First-principles data

According to HSE06 + SOC, conduction-band electrons in Zr₂Ni₂AlBi in I-42d has a Seebeck coefficient at 300 K and a carrier concentration of 1e+18 cm⁻³ of -483 μV K⁻¹, a Seebeck coefficient at 300 K and a carrier concentration of 1e+19 cm⁻³ of -294 μV K⁻¹, a Seebeck coefficient at 300 K and a carrier concentration of 1e+20 cm⁻³ of -146 μV K⁻¹ and a Seebeck coefficient at 300 K and a carrier concentration of 1e+21 cm⁻³ of -37 μV K⁻¹.

According to HSE06 + SOC, conduction-band electrons in Nb₂SbO₇F in Cmmm has a Seebeck coefficient at 300 K and a carrier concentration of 1e+18 cm⁻³ of -363 μV K⁻¹, a Seebeck coefficient at 300 K and a carrier concentration of 1e+19 cm⁻³ of -177 μV K⁻¹, a Seebeck coefficient at 300 K and a carrier concentration of 1e+20 cm⁻³ of -73 μV K⁻¹ and a Seebeck coefficient at 300 K and a carrier concentration of 1e+21 cm⁻³ of -65 μV K⁻¹.

At the r²SCAN + SOC level, electrons in Mg2AlTaN4 in Pmn21 shows a Seebeck coefficient at 300 K and a carrier concentration of 1e+18 cm⁻³ of -488 μV K⁻¹, a Seebeck coefficient at 300 K and a carrier concentration of 1e+19 cm⁻³ of -293 μV K⁻¹, a Seebeck coefficient at 300 K and a carrier concentration of 1e+20 cm⁻³ of -125 μV K⁻¹ and a Seebeck coefficient at 300 K and a carrier concentration of 1e+21 cm⁻³ of -52 μV K⁻¹.

At the r²SCAN + SOC level, p-type conduction in YTaO₄ in P2₁/c shows a Seebeck coefficient at 300 K and a carrier concentration of 1e+18 cm⁻³ of 653 μV K⁻¹, a Seebeck coefficient at 300 K and a carrier concentration of 1e+19 cm⁻³ of 455 μV K⁻¹, a Seebeck coefficient at 300 K and a carrier concentration of 1e+20 cm⁻³ of 261 μV K⁻¹ and a Seebeck coefficient at 300 K and a carrier concentration of 1e+21 cm⁻³ of 93 μV K⁻¹.

At the HSE06 + SOC level, p-type conduction in ZrP₂S₆ in P4₂/m shows a Seebeck coefficient at 300 K and a carrier concentration of 1e+18 cm⁻³ of 618 μV K⁻¹, a Seebeck coefficient at 300 K and a carrier concentration of 1e+19 cm⁻³ of 420 μV K⁻¹, a Seebeck coefficient at 300 K and a carrier concentration of 1e+20 cm⁻³ of 225 μV K⁻¹ and a Seebeck coefficient at 300 K and a carrier concentration of 1e+21 cm⁻³ of 60 μV K⁻¹.

According to HSE06 + SOC, p-type conduction in β-Sn₂P₂O₇ (remark: The holes are so heavy that they may hop rather than move in bands, which the calculation assumes) has a Seebeck coefficient at 300 K and a carrier concentration of 1e+18 cm⁻³ of 675 μV K⁻¹, a Seebeck coefficient at 300 K and a carrier concentration of 1e+19 cm⁻³ of 477 μV K⁻¹, a Seebeck coefficient at 300 K and a carrier concentration of 1e+20 cm⁻³ of 278 μV K⁻¹ and a Seebeck coefficient at 300 K and a carrier concentration of 1e+21 cm⁻³ of 72 μV K⁻¹.

According to r²SCAN + SOC, p-type conduction in SrCaAgBi in F-43m (remark: The undoped crystal's own electrons and holes change the coefficient by 10 μV/K or more up to 10¹⁹ per cm³ at 300 K, up to 10²⁰ at 600 K and up to 10²⁰ at 900 K, and the second set's often at heavier doping and lower temperature too. Those values, of which some even have their sign reversed, hang on the gap, and on giving electrons and holes the same relaxation time. r2SCAN usually makes a gap too narrow. HSE06 gives these bands a gap of 0.05 eV) has a Seebeck coefficient at 300 K and a carrier concentration of 1e+18 cm⁻³ of -50 μV K⁻¹, a Seebeck coefficient at 300 K and a carrier concentration of 1e+19 cm⁻³ of 49 μV K⁻¹, a Seebeck coefficient at 300 K and a carrier concentration of 1e+20 cm⁻³ of 93 μV K⁻¹ and a Seebeck coefficient at 300 K and a carrier concentration of 1e+21 cm⁻³ of 36 μV K⁻¹.

At the r²SCAN + SOC level, p-type conduction in pyrochlore Lu₂Ge₂O₇ shows a Seebeck coefficient at 300 K and a carrier concentration of 1e+18 cm⁻³ of 755 μV K⁻¹, a Seebeck coefficient at 300 K and a carrier concentration of 1e+19 cm⁻³ of 557 μV K⁻¹, a Seebeck coefficient at 300 K and a carrier concentration of 1e+20 cm⁻³ of 359 μV K⁻¹ and a Seebeck coefficient at 300 K and a carrier concentration of 1e+21 cm⁻³ of 169 μV K⁻¹.

According to r²SCAN + SOC, p-type conduction in ScZn₃P₃ in P6₃/mmc (remark: The undoped crystal's own electrons and holes change the coefficient by 10 μV/K or more up to 10¹⁹ per cm³ at 600 K and up to 10²⁰ at 900 K, and the second set's often at heavier doping and lower temperature too. Those values hang on the gap, and on giving electrons and holes the same relaxation time. r2SCAN usually makes a gap too narrow. HSE06 gives these bands a gap of 0.74 eV) has a Seebeck coefficient at 300 K and a carrier concentration of 1e+18 cm⁻³ of 423 μV K⁻¹, a Seebeck coefficient at 300 K and a carrier concentration of 1e+19 cm⁻³ of 241 μV K⁻¹, a Seebeck coefficient at 300 K and a carrier concentration of 1e+20 cm⁻³ of 75 μV K⁻¹ and a Seebeck coefficient at 300 K and a carrier concentration of 1e+21 cm⁻³ of 36 μV K⁻¹.

At the HSE06 + SOC level, holes in Ca2PtO4 in Cmmm shows a Seebeck coefficient at 300 K and a carrier concentration of 1e+18 cm⁻³ of 625 μV K⁻¹, a Seebeck coefficient at 300 K and a carrier concentration of 1e+19 cm⁻³ of 428 μV K⁻¹, a Seebeck coefficient at 300 K and a carrier concentration of 1e+20 cm⁻³ of 237 μV K⁻¹ and a Seebeck coefficient at 300 K and a carrier concentration of 1e+21 cm⁻³ of 83 μV K⁻¹.

According to r²SCAN + SOC, electrons in GaSe2 in P1 (remark: The undoped crystal's own electrons and holes change the coefficient by 10 μV/K or more up to 10¹⁸ per cm³ at 900 K, and the second set's often at heavier doping and lower temperature too. Those values hang on the gap, and on giving electrons and holes the same relaxation time. r2SCAN usually makes a gap too narrow. HSE06 gives these bands a gap of 1.57 eV) has a Seebeck coefficient at 300 K and a carrier concentration of 1e+18 cm⁻³ of -501 μV K⁻¹, a Seebeck coefficient at 300 K and a carrier concentration of 1e+19 cm⁻³ of -308 μV K⁻¹, a Seebeck coefficient at 300 K and a carrier concentration of 1e+20 cm⁻³ of -140 μV K⁻¹ and a Seebeck coefficient at 300 K and a carrier concentration of 1e+21 cm⁻³ of -47 μV K⁻¹.

At the r²SCAN + SOC level, p-type conduction in zinc blende GeSi in F-43m (remark: The undoped crystal's own electrons and holes change the coefficient by 10 μV/K or more up to 10¹⁹ per cm³ at 900 K, and the second set's often at heavier doping and lower temperature too. Those values hang on the gap, and on giving electrons and holes the same relaxation time. r2SCAN usually makes a gap too narrow. HSE06 gives these bands a gap of 1.04 eV) shows a Seebeck coefficient at 300 K and a carrier concentration of 1e+18 cm⁻³ of 427 μV K⁻¹, a Seebeck coefficient at 300 K and a carrier concentration of 1e+19 cm⁻³ of 240 μV K⁻¹, a Seebeck coefficient at 300 K and a carrier concentration of 1e+20 cm⁻³ of 104 μV K⁻¹ and a Seebeck coefficient at 300 K and a carrier concentration of 1e+21 cm⁻³ of 31 μV K⁻¹.

According to HSE06 + SOC, p-type conduction in HgCd₂Te₃ in Cmc2₁ has a Seebeck coefficient at 300 K and a carrier concentration of 1e+18 cm⁻³ of 420 μV K⁻¹, a Seebeck coefficient at 300 K and a carrier concentration of 1e+19 cm⁻³ of 241 μV K⁻¹, a Seebeck coefficient at 300 K and a carrier concentration of 1e+20 cm⁻³ of 103 μV K⁻¹ and a Seebeck coefficient at 300 K and a carrier concentration of 1e+21 cm⁻³ of 26 μV K⁻¹.

According to HSE06 + SOC, p-type conduction in Li₂Pd in P6/mmm has a Seebeck coefficient at 300 K and a carrier concentration of 1e+18 cm⁻³ of -3 μV K⁻¹, a Seebeck coefficient at 300 K and a carrier concentration of 1e+19 cm⁻³ of -3 μV K⁻¹, a Seebeck coefficient at 300 K and a carrier concentration of 1e+20 cm⁻³ of -3 μV K⁻¹ and a Seebeck coefficient at 300 K and a carrier concentration of 1e+21 cm⁻³ of -3 μV K⁻¹.

According to r²SCAN + SOC, conduction-band electrons in AgCu₃In₄Te₈ in P1 (remark: The undoped crystal's own electrons and holes change the coefficient by 10 μV/K or more up to 10¹⁸ per cm³ at 600 K and up to 10¹⁸ at 900 K, and the second set's often at heavier doping and lower temperature too. Those values hang on the gap, and on giving electrons and holes the same relaxation time. r2SCAN usually makes a gap too narrow. HSE06 gives these bands a gap of 0.75 eV) has a Seebeck coefficient at 300 K and a carrier concentration of 1e+18 cm⁻³ of -135 μV K⁻¹, a Seebeck coefficient at 300 K and a carrier concentration of 1e+19 cm⁻³ of -48 μV K⁻¹ and a Seebeck coefficient at 300 K and a carrier concentration of 1e+20 cm⁻³ of -55 μV K⁻¹.

At the HSE06 + SOC level, electrons in Mg9Si5 in P63/m shows a Seebeck coefficient at 300 K and a carrier concentration of 1e+18 cm⁻³ of -368 μV K⁻¹, a Seebeck coefficient at 300 K and a carrier concentration of 1e+19 cm⁻³ of -249 μV K⁻¹, a Seebeck coefficient at 300 K and a carrier concentration of 1e+20 cm⁻³ of -109 μV K⁻¹ and a Seebeck coefficient at 300 K and a carrier concentration of 1e+21 cm⁻³ of -28 μV K⁻¹.